{"formula": "wurtzite MgO", "sg": "P63mc", "case": "neutral interstitial Mg (Mg_i), Mg-rich limit, 36-atom supercell", "xc": "SevenNet-0 (machine-learned potential)", "formation energy [eV]": 2.73}
{"formula": "orthorhombic CaSiSr", "sg": "Pnma", "case": "neutral missing Sr atom (v_Sr), 24-atom cell, chemical potentials of the pure elements", "xc": "DFT-PBEsol", "remark": "doubtful", "formation energy [eV]": 2.83}
{"formula": "AgGaO2", "sg": "P3m1", "case": "(11-20) surface, 7.7 Å film", "xc": "DFT (LDA)", "ionization energy [eV]": 6.22}
{"formula": "orthorhombic AlGeY", "sg": "Cmcm", "case": "(010)-oriented surface, film 5.2 angstroms in thickness", "xc": "DFT-PBE", "work function [eV]": 2.90}
{"formula": "β-I2Pt", "case": "(001)-oriented surface, film 13.4 angstroms in thickness", "xc": "DFT (LDA)", "ionization energy [eV]": 5.98}
{"formula": "orthorhombic Ge2NiPt", "sg": "Pmn21", "case": "(100)-oriented surface, film 3.6 angstroms in thickness", "xc": "vdW-DF-cx", "calculated band gap [eV]": 0.00}
{"formula": "tetragonal AgAsFe", "sg": "P4/nmm", "xc": "DFT-PBE", "lattice constant a [Å]": 3.912, "lattice constant c [Å]": 6.117, "density [g/cm³]": 8.466, "mean distance to the nearest neighbour [Å]": 2.451, "shortest distance between two atoms [Å]": 2.357}
{"formula": "rhombohedral InO3Sc", "sg": "R3c", "case": "neutral Cu interstitial defect (Cu_i), 40-atom supercell", "xc": "DFT-PBEsol", "calculated widest gap near the Fermi level [eV]": 1.328, "calculated gap between filled and empty levels [eV]": 0.000}
{"formula": "trigonal HfSSe", "sg": "P3m1", "case": "2D slab, 4L", "xc": "PBE0@PBE", "ionization energy [eV]": 6.49}
{"formula": "tetragonal AlIrRuTi", "sg": "P4mm", "xc": "DFT-r2SCAN", "calculated band gap [eV]": 0.00}
{"formula": "matlockite-type BaFCl", "sg": "P4/nmm", "case": "S substituting for Cl, 1 in 8", "xc": "DFT-PBEsol", "net spin moment of the cell [μB]": 1, "largest spin moment on one atom [μB]": 0.431}
{"formula": "tetragonal BC2Sc2", "sg": "I4/mmm", "case": "neutral missing Sc atom (v_Sc), 25-atom supercell", "xc": "DFT-r2SCAN", "mean outward shift of the defect site's first shell of neighbours [Å]": 0.146, "largest shift of a host atom [Å]": 0.284}